Computed values

| Formula | Symmetry | Case | Method | Remark | Result |
|---|---|---|---|---|---|
| Ac₆NpO₁₂ | R-3 | temperature: 300, grain: 50 | Boltzmann equation in PET-OMat, on a structure that the potential relaxed and DFT didn't | without scattering by spins | mean phonon thermal conductivity κph at 300 K from the Peierls-Boltzmann equation with a learned interatomic potential 3.34 W/(m·K); largest eigenvalue of the κl tensor at 300 K (MLIP + BTE) 3.73 W/(m·K); min. principal κL (300 K, BTE, MLIP) 3.15 W/(m·K); κph anisotropy ratio (max/min, 300 K, MLFF + BTE) 1.18; Tr(κL)/3 of the isotope-pure crystal at 300 K from the phonon Boltzmann equation with an ML interatomic potential 3.34 W/(m·K); MLIP lattice thermal conductivity in the a direction at 300 K from the phonon BTE 3.15 W/(m·K) |
| Fe₈Al | I4/mmm | - | r2SCAN | - | cell volume per atom 11.9 Å^3/atom |